DFT-r2SCAN gives tetragonal (P42/nmc) ZrO2 with Ga on 6.25% of the cation sites and compensating vacancies on 1.56% of the O sites (clamped to the polar phase's (001) plane at -1% biaxial strain, in its own lowest orientation, one quasi-random Zr30Ga2O63 cell) (remark: not checked against measurements) a mean optical dielectric constant of 4.99. rev-vdW-DF2//r2SCAN+rVV10 gives the removal of one surface atom as SiH4(g) on clean (2×2) adatom-reconstructed Si(111) surface, with rest atoms, after uptake of 11.7 H atoms/nm² (1.53 nm² cell) (remark: not checked against measurements; a rebuilt layer, which a real surface needn't reach; an upper bound) a removal energy at the easiest site found, with any ligands taken from the surface of 2.54 eV. r2SCAN+rVV10 predicts that initially bare NiO(100), after replacing 0.7 O per nm² by 2 Cl each (1.38 nm² cell) has a Q_Bader (mean) of added Cl bound to 4 Ni of -0.64 e and a mean Cl-Ni bond distance for added Cl coordinated to 4 Ni of 2.416 Å. HSE06 on r2SCAN+rVV10 geometries gives a freestanding Hf0.5Zr0.5O2 membrane with (010) faces and 6 cation layers, derived from the monoclinic P21/c polymorph (Hf and Zr in alternate planes, with 1 × (O added as a peroxide) on each face per 27 Å² cell) (remark: not checked against measurements) a surface energy γ (mean of both faces, relative to the crystal and free O2 at 0 K) of 1.42 J m⁻², a total energy referenced to the bulk monoclinic (P21/c) crystal and isolated O2 molecules at T = 0 K of 392.0 meV per cation, a ΔE per O added as peroxide (from bare film + O2, ΔE < 0 favourable) of 0.106 eV, an absolute difference in E_vac between the top and bottom surfaces of 0.01 eV and an ionization energy shift with respect to the bare film (referenced to the bulk band edge, average of both faces) of -0.02 eV. ωB97M-V/SMD//B3LYP-D4 predicts that the aqueous cleavage of the Si-O bond of Si(NH2)2(OH)-OSiH3 (a cluster model of silicon oxynitride) by F⁻ (3 further explicit waters, etchant at 1 mol/L, associative path) (remark: this method missed its lab check) has an activation free energy at 25 °C (largest rise from the reactants or any earlier minimum) of 67.7 kJ mol⁻¹, a lg(k/s⁻¹) per bond from Eyring theory at 25 °C and c(etchant) = 1 mol/L of 0.9 and a log_10 of the per-bond second-order Eyring rate constant (M⁻¹ s⁻¹) at 25 °C in the dilute limit of 0.9. HSE06-D3//r2SCAN+rVV10 predicts that clean anatase TiO2(101) with adsorbed Mo(CO)6 (coverage 0.86 per nm², intact) (remark: not checked against measurements) has an adsorbate binding energy E_b (more negative = stronger binding) of -0.96 eV. DFT (LDA) gives Mg-doped wurtzite ZnO with Mg on 16.7% of cation sites ((0001) film at 0% biaxial strain, one quasi-random Zn40Mg8O48 cell) (remark: not checked against measurements) a stiffened longitudinal acoustic velocity along c of 6.72 km s⁻¹. DFT-HSE06 gives an Al_Hf-N_O pair in monoclinic hafnium(IV) oxide [P21/c] (charge +1, spin 1/2, on the O site with 3 Hf at a mean 2.08 Å, about C1 symmetry, nucleus: O with 3 Hf at 2.05 to 2.13 Å, 2.64 Å from the atom with the most spin) (remark: this charge is never the stable one; the sign means little, as η is near 1) a ¹⁷O C_Q of -0.64 MHz and a η of 0.91. PBE0-D3(BJ)/SMD//B3LYP-D4 gives the Si-N cleavage reaction in the SiN_x wet etch by aqueous HF (model cluster Si(NHSiH3)2F-NHSiH3) (3 further explicit waters, etchant at 1 mol/L, associative path) (remark: this method missed its lab check; ωB97M-V's Si-N barriers are far below those from measured etch rates) an activation free energy at 25 °C (largest rise from the reactants or any earlier minimum) of 51.3 kJ mol⁻¹ and a lg(k/s⁻¹) per bond from Eyring theory at 25 °C and c(etchant) = 1 mol/L of 3.8. DFT-HSE06 predicts that a-InGaZnO (In:Ga:Zn = 3:2:1) with one O atom replaced by N (at an O site originally bonded to Ga at 1.85 Å, Ga at 1.97 Å, In at 2.25 Å, In at 2.63 Å) (remark: a learned potential made the glass; not checked against measurements, and a related check on crystals missed; a single hole may be bound too weakly; one site in one model) has a charge-state transition level (+/0) under the CBM of 1.27 eV and a charge-state transition level (+/0) referenced to the VBM of 1.23 eV. DD-RSH-CAM predicts that the point defect Mn_i in zinc-blende indium monophosphide (remark: this charge state isn't settled) has a Mn–P nearest-neighbour bond length for charge +2 of 2.53 Å. ωB97M(2) with measured sublimation enthalpies predicts that the reaction Ni(iPr-amd)2(g) → Ni(s) + 2 CH3CH(CH3)NCHCH3(g) + 2 CH3CN(g) + C2H4(g) + H2(g) (iPr-amd: N,N'-diisopropylacetamidinate) (remark: the same calculation in ωB97M-V missed its lab check) has a ΔH_r at 298 K of 2.66 eV. B3LYP-D4/C-PCM predicts that the second transition state in the aqueous cleavage of the Si-O bond of Si(OH)2-O in the ring Si(OH)2O(Si(OH)2O) (a cluster model of strained SiO2) by OH⁻ (3 further explicit waters, etchant at 1 mol/L, associative path; at this point: Si-O breaks) has a Si–O(leaving group) distance of 2.135 Å and a modulus of the imaginary frequency ω_i of 156 cm-1. DFT-r2SCAN predicts that a free-standing 0.51 nm thick (111) film of cobalt disilicide (CoSi2) [Fm-3m] (5 atomic layers, both faces Si-terminated and cut 1.53 Å above the next Si layer) has a density of states at the Fermi level of 0.528 states/(eV atom). scalar-relativistic r2SCAN predicts that the Si + Tc system (two neutral atoms in free space) (lowest electronic state found, spin-unrestricted) has a total spin squared ⟨S²⟩ at an interatomic distance of 1.1 Å of 0.76, a total spin squared ⟨S²⟩ at an interatomic distance of 1.2 Å of 0.79, a total spin squared ⟨S²⟩ at an interatomic distance of 1.3 Å of 0.77, a total spin squared ⟨S²⟩ at an interatomic distance of 1.4 Å of 0.94, a total spin squared ⟨S²⟩ at an interatomic distance of 1.5 Å of 3.78 and a total spin squared ⟨S²⟩ at an interatomic distance of 1.6 Å of 3.79. RPBE//r2SCAN+rVV10 gives the reaction Cu* + 2 Cl* + 2 pyridine(g) → Cu vacancy + CuCl2(py)2(g) (py = pyridine) at a top Cu atom (originally bonded to 4 Cl) on CuCl2(001) (1.67 nm² cell) (remark: not checked against measurements; a lower magnetic state may exist; its electronic state is in doubt) a net reaction energy per atom removed of 0.04 eV. r2SCAN+rVV10//rev-vdW-DF2 predicts that the reaction cyclo[C(CH2CH3)(SiCl3)CHCHCHCH]* → cyclo[C(CH2CH3)(SiCl2)CHCHCHCH]* + Cl* on Ru/Si-terminated CsCl-type RuSi(110) (remark: the same calculation in rev-vdW-DF2 missed its lab check) has a transition-state energy relative to the adsorbed reactant of 0.62 eV and a transition-state energy relative to the gas-phase reactant of -0.46 eV. ωB97M-V//ωB97X-D3(BJ) gives gaseous B(OH2) (name: aquaboron) (remark: the neutral has a lower form) a multiplicity of the most stable spin state of 2. r2SCAN+rVV10 predicts that tetragonal (P42/nmc) ZrO2 with Nd on 6.25% of the cation sites and compensating vacancies on 1.56% of the O sites (clamped to the polar phase's (001) plane at +2% biaxial strain, in its own lowest orientation, one quasi-random Zr30Nd2O63 cell) (remark: the tetragonal cell is distorted, and is tetragonal only on average) has a volume per cation of 35.60 Å³ and a σ_in-plane, mean (+ tensile, − compressive) of 4.6 GPa. r2SCAN+rVV10 gives the reaction Ru(dmbd)(CO)3 → Ru(dmbd)(CO)2* + CO* (Ru(dmbd)(CO)3 = tricarbonyl(2,3-dimethylbutadiene)ruthenium) at a full inhibitor layer of aniline (bound by aniline → C6H6N* + ½ H2; 1.9 per nm²) on clean Ru(0001) (1.57 nm² cell) (remark: not checked against measurements) a reaction energy to the adsorbed products, relative to the separated reactants of -4.26 eV. a collision-limit estimate on CCSD(T)//PBE0-D3(BJ) gives the gas-phase reaction Mg(nPr)Cl → MgCl + nPr (remark: not checked against measurements) an upper bound on log10(k∞/s⁻¹) at 200 °C of -8.9, an upper bound on log10(k∞/s⁻¹) at 300 °C of -4.1 and an upper bound on log10(k∞/s⁻¹) at 400 °C of -0.8. transition-state theory on rev-vdW-DF2//r2SCAN+rVV10 predicts that trimethoxy(propyl)silane adsorbed on amorphous Ta2O5 with 4.7 OH per 100 Å² of surface (1.27 nm² cell) (remark: not checked against measurements; one patch of a glass that a learned potential made; the slab has a lower form) has an Arrhenius activation energy for molecular desorption (250 °C) of 1.22 eV, a log10(k_des/s⁻¹) for molecular desorption at 150 °C of 7.1, a log10(k_des/s⁻¹) for molecular desorption at 250 °C of 9.9, a log10(k_des/s⁻¹) for molecular desorption at 350 °C of 11.7 and a log10(k_des/s⁻¹) for molecular desorption at 450 °C of 13.1. PBE0-D3(BJ)//ωB97X-D3(BJ) gives the gas-phase ion-pair formation e⁻ + Co(CO)(NO)(CNMe) → Co(CO)(CNMe)⁺ + NO⁻ + e⁻ (CNMe: methyl isocyanide) (remark: not checked against measurements) a 0 K thermochemical limit for the reaction of 7.38 eV. r2SCAN+rVV10 gives substitutional Hf_Zr defect at the (010) 180° domain wall of Pca2_1 ZrO2 (with the tetragonal pattern kept and the polar layers in register, charge 0, defect at (0, 0, 0) of the non-polar parent's cell, one defect per 54 Å² of wall, wall moving with oxygen staying in its cation tetrahedron) (remark: not checked against measurements) an energy barrier for the domain wall to step through the defect in the easier direction of 0.084 eV, an E_a for the wall step through the defect, harder direction of 0.126 eV, an overall energy barrier for the domain wall to pass the defect, easier direction of 0.143 eV, a highest overall energy barrier for domain-wall motion past the defect in the harder direction of 0.146 eV and a domain-wall propagation barrier in the absence of the defect, at equal wall area of 0.096 eV.